Task: estimate the r²SCAN+rVV10 result for BaPdBr$_{5}$ (space group #15).
Answer: mean Bader charge (Ba) 1.60 e, mean Bader charge (Pd) 0.61 e and mean Bader charge (Br) -0.44 e

Task: estimate the DFT (r2SCAN) result for Ra3Al2Ge2 (space group Immm).
Answer: colour CIELAB (L*) 72, colour CIELAB (a*) 2, colour CIELAB (b*) -2 and colour CIELAB (C*) 3

Q: What does r²SCAN+rVV10 give for Ac$_{2}$SnO$_{2}$ (space group #139)?
A: The quadrupole coupling size (O) is 0.540 MHz and the highest NQR line (O) is 0.162 MHz.

Q: What does r²SCAN+U give for Na$_{2}$SrUF$_{8}$ (space group #119)?
A: The other spins edge below the valence band top is 3.20 eV and the other spins edge above the conduction band bottom is 1.06 eV.

Task: estimate the r²SCAN+rVV10 result for LaCeCu2Bi2Sb2 (space group P4mm).
Answer: sizes of spin moments (with spin-orbit coupling, Ce) 0.97 μB

Task: estimate the DFT (r2SCAN) result for NiPtAl2 (space group P4/mmm).
Answer: permittivity at 633 nm (ε1) -0.71 and permittivity at 633 nm (ε2) 8.3

Task: estimate the DFT (r2SCAN) result for CaHfRh$_{4}$Si$_{4}$ (space group #123).
Answer: absorption of a small sphere in water (400 to 700 nm) 19 μm²/μm³ and absorption of a small sphere in water (700 to 1350 nm) 5.2 μm²/μm³

Q: What does DFT (r2SCAN) give for MgPd$_{5}$In$_{2}$ (space group #139)?
A: The mean Bader charge (Mg) is 1.59 e, the mean Bader charge (Pd) is -0.58 e and the mean Bader charge (In) is 0.66 e.

Q: What does DFT (r2SCAN) give for BaCa$_{2}$AgF$_{8}$ (space group #2)?
A: The Curie Weiss temperature is 2.6 K.

Task: estimate the r²SCAN+U shifted to the HSE06 gap result for Li$_{3}$Cu$_{2}$FeO$_{6}$ (space group #12).
Answer: calculated onset above band gap 0.34 eV, onset of direct absorption at 10 per μm 2.82 eV, direct absorption at 589 nm 0.00 per μm and efficiency of an ideal solar cell 0.5 μm thick by direct absorption 12.9 %

Task: estimate the r²SCAN with spin–orbit coupling result for LaYPdSe$_{3}$ (space group #11).
Answer: r2SCAN gap with the coupling 0.17 eV

Q: What does DFT (r2SCAN) give for molybdenum tetraphosphide (space group #15)?
A: The resistivity times mean free path along worst axis is 212 ×10⁻¹⁶ Ω m².

Q: What does DFT (r2SCAN) give for LaIr$_{2}$Si (space group #141)?
A: The bulk modulus is 170 GPa.

Task: estimate the DFT (r2SCAN) result for Hf$_{2}$Pd$_{3}$Cu$_{2}$ (space group #12).
Answer: colour CIELAB (L*) 75, colour CIELAB (a*) 4, colour CIELAB (b*) 1 and colour CIELAB (C*) 4

Q: What does DFT (r2SCAN) give for MnCu4Zn7 (space group P-1)?
A: The formation energy is -0.07 eV per atom.

Task: estimate the r²SCAN+rVV10 result for Ag2Pb2US6 (space group C2/m).
Answer: electron mass (at 4° from c) 18 m_e